Calculated properties

Formula	Case	Method	Remark	Result
the gas-phase reaction HfCl4 + Si(OH)(OSiH3)3 → Hf(OH)Cl3 + SiCl(OSiH3)3	second reactant: a molecular model of a lone silanol; surface modeled: silica	PBE0-D3(BJ)//ωB97X-D3(BJ)	not checked against measurements	reaction enthalpy at 298 K 24.0 kJ/mol
the gas-phase ligand exchange WOCl4 + AlI3 → WOCl3I + AlClI2	-	r2SCAN-D4//ωB97X-D3(BJ)	not checked against measurements	reaction enthalpy at 298 K -0.3 kJ/mol
gas-phase reaction Si(NEt2)(OMe)3 → SiH(OMe)3 + EtN=CHMe	-	PBE0-D3(BJ)	not checked against measurements	reaction enthalpy at 298 K 152.8 kJ/mol; reaction entropy at 298 K and 1 bar 200 J/(mol K)
gas-phase reaction TaI4 → TaI3 + I	-	r2SCAN-D4//PBE0-D3(BJ)	not checked against measurements	reaction enthalpy at 298 K 300.8 kJ/mol
gas-phase reaction GaMe2(OiPr) → GaMe2(OH) + propene	-	ωB97M-V//PBE0-D3(BJ)	not checked against measurements	reaction enthalpy at 298 K 58.8 kJ/mol; Gibbs energy of reaction at 298 K and 1 bar 6 kJ/mol; Gibbs energy of reaction at 500 K and 1 bar -32 kJ/mol; Gibbs energy of reaction at 700 K and 1 bar -70 kJ/mol
the gas-phase reaction MoOCl4 → MoOCl3 + Cl	-	rev-vdW-DF2//PBE0-D3(BJ)	-	reaction enthalpy at 298 K 248.0 kJ/mol
gas-phase reaction Zn(OEt)2 + H2S → Zn(OEt)(SH) + EtOH	-	ωB97M-V//PBE0-D3(BJ)	not checked against measurements	reaction enthalpy at 298 K -59.4 kJ/mol; Gibbs energy of reaction at 298 K and 1 bar -69 kJ/mol; Gibbs energy of reaction at 500 K and 1 bar -76 kJ/mol; Gibbs energy of reaction at 700 K and 1 bar -84 kJ/mol
gas-phase reaction SiCl3N(C(CH3)(NCH3))(CH3) → SiCl3N(C(CH3)(N))(CH3) + CH3	-	ωB97M(2)//PBE0-D3(BJ)	not checked against measurements	reaction enthalpy at 298 K 359.5 kJ/mol
gas-phase ligand exchange SiH3N(CH3)2 + Al(CH3)3 → SiH3CH3 + Al(N(CH3)2)(CH3)2	-	PBE0-D3(BJ)//ωB97X-D3(BJ)	not checked against measurements	reaction enthalpy at 298 K -49.3 kJ/mol
the gas-phase reaction PH2(OiPr) → PH2(OH) + propene	-	PBE0-D3(BJ)	not checked against measurements	reaction enthalpy at 298 K 81.2 kJ/mol; reaction entropy at 298 K and 1 bar 170 J/(mol K)
gas-phase reaction WCl5 + Si(OH)(CH3)(OSiH3)2 → W(OSi(CH3)(OSiH3)2)Cl4 + HCl	second reactant: a molecular model of a silanol beside a methyl; surface modeled: a low-k organosilicate	r2SCAN-D4//ωB97X-D3(BJ)	not checked against measurements; strong spin-orbit coupling is left out	reaction enthalpy at 298 K -50.4 kJ/mol
the gas-phase reaction Al(acac)Cl2 → AlCl2 + acac	acac: acetylacetonate	optB88-vdW//PBE0-D3(BJ)	not checked against measurements	reaction enthalpy at 298 K 557.9 kJ/mol
gas-phase reaction CH3CHNCH3 → CH3CHN + CH3	-	rev-vdW-DF2//PBE0-D3(BJ)	-	reaction enthalpy at 298 K 313.7 kJ/mol
the gas-phase reaction MoOF3 → MoOF2 + F	-	ωB97M-V//PBE0-D3(BJ) in PySCF	-	reaction enthalpy at 298 K 448.9 kJ/mol
gas-phase reaction Zr(NEt2)(OMe)3 → Zr(NHEt)(OMe)3 + C2H4	-	PBE0-D3(BJ)	not checked against measurements	reaction enthalpy at 298 K 92.3 kJ/mol; reaction entropy at 298 K and 1 bar 164 J/(mol K)
the gas-phase reaction CH2CHCHCH2 → CH2CCCH2 + H2	-	RPBE//PBE0-D3(BJ)	not checked against measurements	reaction enthalpy at 298 K 172.6 kJ/mol
gas-phase reaction TaCl4(NHiPr) → TaCl4(NH2) + propene	-	r2SCAN-D4//PBE0-D3(BJ)	not checked against measurements	reaction enthalpy at 298 K 76.2 kJ/mol
gas-phase reaction RuOF3 → RuOF2 + F	-	RPBE//PBE0-D3(BJ)	not checked against measurements; a ground state's spin is unsure	reaction enthalpy at 298 K 314.7 kJ/mol
gas-phase reaction Al(CH3CH(CH2)CH3)2Cp → AlCp + CH3CH(CH3)CH2CH2CH(CH3)CH3	-	ωB97M(2)//PBE0-D3(BJ)	not checked against measurements	reaction enthalpy at 298 K 20.8 kJ/mol
gas-phase abstraction Ir(EtCp)(cod) + H → Ir(cyclo[CH2CH2CHCHCH2CHCHCH])(EtCp) + H2	cod: 1,5-cyclooctadiene	PW6B95-D3(BJ)//ωB97X-D3(BJ)	the same calculation in ωB97M-V missed its lab check on transition metals' reaction enthalpies	reaction enthalpy at 298 K -56.2 kJ/mol
gas-phase reaction SiH3OH → SiH2O + H2	-	RPBE//PBE0-D3(BJ)	not checked against measurements	reaction enthalpy at 298 K 153.9 kJ/mol
gas-phase oxidative addition RhCp(CO) + CH3CH2I → Rh(C2H5)CpI(CO)	-	PBE0-D3(BJ)//ωB97X-D3(BJ)	the same calculation in ωB97M-V missed its lab check on transition metals' reaction enthalpies	reaction enthalpy at 298 K -194.7 kJ/mol
the gas-phase ligand exchange Cu(hfac)(vtms) + AlH3 → CuH(vtms) + AlH2(hfac)	hfac: hexafluoroacetylacetonate, vtms: vinyltrimethylsilane, SiC5H12	PBE0-D3(BJ)//ωB97X-D3(BJ)	not checked against measurements	reaction enthalpy at 298 K -62.7 kJ/mol
the gas-phase reaction HfH4 + NH3 → HfH3(NH2) + H2	-	CCSD(T)//PBE0-D3(BJ)	not checked against measurements	reaction enthalpy at 298 K -140.5 kJ/mol